At the hybrid DFT (HSE06) level, a Ge vacancy near the SiO2/Si0.5Ge0.5(001) interface (Si0.5Ge0.5 strained to Si) (9.0 Å deep in Si0.5Ge0.5 from interface 2, site coordinated by 2 Ge and 2 Si) (remark: one site in one model; a nearby site is lower; a lower state of another sort isn't counted; not converged with the cell's size; this method missed its lab check) shows a transition level above valence band of amorphous SiO2 (-1/-2) of 5.11 eV and a transition level below conduction band of amorphous SiO2 (-1/-2) of 2.36 eV.
According to hybrid DFT (HSE06), vacant O site near the junction of SiO2 with the (001) surface of Ge (a-SiO2 side, 0.7 Å from interface 2, local coordination 1 Ge + 1 Si) (remark: one site in one model; one charge is only metastable; this method missed its lab check) has a transition level above valence band of amorphous SiO2 (+2/0) of 2.76 eV, a transition level below conduction band of amorphous SiO2 (+2/0) of 4.71 eV, a transition level above valence band of Ge (+1/0) of -1.66 eV, a transition level below conduction band of Ge (+1/0) of 2.32 eV, a transition level above valence band of amorphous SiO2 (+1/0) of 2.09 eV and a transition level below conduction band of amorphous SiO2 (+1/0) of 5.38 eV.
At the hybrid DFT (HSE06) level, a Si vacancy near the interface of SiO2 on 4H-SiC(11-20) (5.3 Å into the 4H-SiC from interface 1, at a site bonded to 4 C) (remark: one site in one model; a metastable level; the defect moves or rebonds away from this site; this method missed its lab check) shows a transition level above valence band of amorphous SiO2 (0/-1) of 4.36 eV and a transition level below conduction band of amorphous SiO2 (0/-1) of 3.11 eV.
According to hybrid DFT (HSE06), oxygen at an interstitial site near the junction of monoclinic-phase HfO2(001) and amorphous SiO2 (0.3 Å into the monoclinic HfO2 from interface 2, bonded to 2 Si at charge +2, bonded to 2 Si at charge -2) (remark: one site in one model; the defect moves or rebonds away from this site; its depth differs with its charge; this method missed its lab check) has a transition level above valence band of amorphous SiO2 (+1/0) of 2.08 eV and a transition level below conduction band of amorphous SiO2 (+1/0) of 5.39 eV.